Calculated properties

formula; space group; case; theory; computed band gap [eV]
Pb2AlTaO6; Fm-3m, #225; -; GAM; 2.9
MgBiS2I; C2/m; -; r²SCANh; 2.6
NaLi2BiBr6; R-3, #148; +1.5% biaxial strain in the (0001) plane; HISS+SOC; 3.5
InGa2Zn; R-3m, #166; on the lattice of InGa2Al; BLYP; 0.0